Computed values

According to vdW-DF2, MgB4 [Pnma] has a formation energy of -0.15 eV per atom. As measured, it has a formation enthalpy of -105.02 kJ/mol (powder, 298.15 K, equilibrium pressure).
At the DFT-PBE level, rhombohedral Bi2Se3 [R-3m] shows a formation energy of -0.39 eV per atom. In the lab, it shows a formation enthalpy of -140.2 kJ/mol (298 K).
According to DFT (LDA), LuNiC2 [Amm2] has a formation energy of -0.41 eV per atom.
At the PBE0 level, ThOTe [P4/nmm] (remark: it relaxed far from the starting structure) shows a formation energy of -2.85 eV per atom.
At the B3LYP level, FeB-type LaSi shows a formation energy of -0.71 eV per atom. In the lab, it shows a formation enthalpy of -0.65 eV/atom (298 K).
According to DFT-HSE06, Cu3PS4 [Pmn2_1] has a formation energy of -0.40 eV per atom.
According to AM05, Hf3Ge2 [P4/mbm] has a formation energy of -0.78 eV per atom.
At the r²SCAN+rVV10 level, TlTiO(PO4) [Pna2_1] shows a formation energy of -2.60 eV per atom.